Computed values

According to r2SCAN meta-GGA, FeCo4 in I4/mmm, #139 has a field gradient Vzz (Fe) of 0.41 ×10²¹ V/m² and a field gradient's asymmetry (Fe) of 0.00. According to r2SCAN meta-GGA, SrZnOTe in Pnma has a field gradient Vzz (Sr) of -8.45 ×10²¹ V/m², a field gradient's asymmetry (Sr) of 0.78, a quadrupole coupling size (Sr) of 62.3 MHz, a highest NQR line (Sr) of 9.87 MHz, a field gradient Vzz (Zn) of -7.90 ×10²¹ V/m² and a field gradient's asymmetry (Zn) of 0.15. According to r2SCAN meta-GGA, Nb4GeC2P in P-6m2, #187 has a field gradient Vzz (Ge) of -12.1 ×10²¹ V/m², a field gradient's asymmetry (Ge) of 0.00, a quadrupole coupling size (Ge) of 57.2 MHz, a highest NQR line (Ge) of 9.53 MHz, a field gradient Vzz (C) of 0.21 ×10²¹ V/m² and a field gradient's asymmetry (C) of 0.00. At the r2SCAN+rVV10 level, Mg3In2Se6 in R3, #146 shows a field gradient Vzz (Mg) of -1.19 ×10²¹ V/m², a field gradient's asymmetry (Mg) of 0.19, a quadrupole coupling size (Mg) of 5.72 MHz and a highest NQR line (Mg) of 1.70 MHz. According to r2SCAN meta-GGA, YScPtAg in P4mm, #99 has a field gradient Vzz (Ag) of -0.82 ×10²¹ V/m² and a field gradient's asymmetry (Ag) of 0.00. According to r2SCAN+U, Tl3CuZn2F9 in C2/m, #12 has a field gradient Vzz (Cu) of -25.4 ×10²¹ V/m², a field gradient's asymmetry (Cu) of 0.01, a quadrupole coupling size (Cu) of 135 MHz, a highest NQR line (Cu) of 67.5 MHz, a field gradient Vzz (Zn) of -1.77 ×10²¹ V/m² and a field gradient's asymmetry (Zn) of 0.06. At the r2SCAN meta-GGA level, Th3PN3 in R-3, #148 shows a field gradient Vzz (Th) of 46.5 ×10²¹ V/m², a field gradient's asymmetry (Th) of 0.40, a quadrupole coupling size (Th) of 3498 MHz, a highest NQR line (Th) of 1019 MHz, a field gradient Vzz (P) of 0.24 ×10²¹ V/m² and a field gradient's asymmetry (P) of 0.00. According to r2SCAN+rVV10, KYSiSe4 in P21 has a field gradient Vzz (K) of 0.85 ×10²¹ V/m², a field gradient's asymmetry (K) of 0.39, a quadrupole coupling size (K) of 1.24 MHz, a highest NQR line (K) of 0.637 MHz, a field gradient Vzz (Y) of -3.38 ×10²¹ V/m² and a field gradient's asymmetry (Y) of 0.91.